transition-state theory on rev-vdW-DF2//r2SCAN+rVV10 predicts that the reaction O-H* + Mo(cht)(CO)3 → O-Mo(CO)3(cht·H)* (Mo(cht)(CO)3 = tricarbonyl(cycloheptatriene)molybdenum) at a full inhibitor layer of (dimethylamino)trimethylsilane (bound by SiMe3(NMe2) + H* → SiC3H9* + C2H7N; 2.8 per nm²), less one molecule per cell, on amorphous SiO2 with 4.1 OH per nm² (1.45 nm² cell, gas at 10 Pa) (remark: not checked against measurements; from a constrained structure, not a true saddle; one patch of a glass that a learned potential made; the slab has a lower form; with estimated vibrations) has a Arrhenius activation energy of the reaction from the adsorbed state (250 °C) of 1.34 eV, a log10 of the rate constant of the reaction from the adsorbed state in s⁻¹ (250 °C) of -0.3, a log10 of the reverse rate constant in s⁻¹ (250 °C) of 6.9 and a log10 of the forward rate per site in s⁻¹, ignoring the reverse reaction (250 °C) of -8.6.